Calculated properties

At the DFT (r2SCAN) level, Be4Si2O7(OH)2 in Cmc21 shows an EFG tensor eigenvalue V_zz for Si of 0.44 ×10²¹ V/m² and a (V_xx − V_yy)/V_zz at the Si site of 0.65.